monoclinic Pb2CdO2I2 (space group C2/m, #12), 2D sheet, 2 monolayers by HISS → electron affinity 2.96 eV
monoclinic NbWTe4 (space group Cm, #8) by rev-vdW-DF2 → formation energy -0.24 eV/atom
monoclinic Ca2HgBr6 (space group C2/m, #12) by HSE06+D3(BJ) → computed widest gap near the Fermi level 3.045 eV, computed gap between filled and empty levels 3.045 eV
rhombohedral Pb3Sn2Se2Te3 (space group R3m, #160) by PET-OMat-S (machine-learned potential) → shear modulus (Hill average) 13.56 GPa, Young's modulus (Hill average) 35.84 GPa, elastic constant C11 60.34 GPa, elastic constant C12 24.16 GPa, elastic constant C13 25.15 GPa, elastic constant C33 38.29 GPa
MoNi2Si3 (space group Pmc21), V substituting for Mo, 1 in 4 by r2SCAN → lattice constant a 3.426 Å, lattice constant b 8.609 Å, lattice constant c 5.158 Å, mean distance from the doped site to its 10 nearest neighbours 2.577 Å, change in volume per atom -0.795 %
orthorhombic Al6P5As (space group C222, #21) by r2SCAN → formation energy -0.73 eV/atom
hexagonal La2Ni2AsP (space group P-6m2, #187) by GAM (remark: doubtful: it includes the strain energy of another functional's geometry) → formation energy -0.71 eV/atom
trigonal SrCu2Se2 (space group P-3m1, #164), (11-20)-oriented surface, 8.2-Å-thick slab by PBEsol → electron affinity 2.82 eV
trigonal MgPb2S2Se (space group P3m1, #156), (11-20)-oriented surface, 6.1-Å-thick slab by HSE06 → surface energy 0.49 J/m2
monoclinic NbVW2O10 (space group C2, #5) by HSE06 → largest spin moment on one atom 1.479 μB
hexagonal Na3P (space group P63/mmc, #194), (10-10)-oriented surface, 12.8-Å-thick slab by r2SCAN → surface energy 0.91 J/m2
trigonal AuCuSn2 (space group P-3m1, #164), (10-10)-oriented surface, 7.3-Å-thick slab by HSE06 → work function 4.27 eV
Nb3Co8Al (space group P3m1), neutral Nb vacancy (next to 12 Co and 4 Nb), 36-atom cell, from the pure elements by PBEsol → formation energy 2.77 eV
monoclinic CsTlIn2I4 (space group P2/m, #10), rubidium substitutional on cesium (Rb_Cs), 1 in every 4 substituted by PBEsol → substitution energy 0.03 eV
monoclinic K2CaBr4 (space group C2/m, #12) by PET-OMat-S (machine-learned potential) → bulk modulus 13 GPa
Rb2HgO2 (space group I4/mmm), (110) surface, 8.7 Å film by HSE12s+SOC → computed band gap 3.68 eV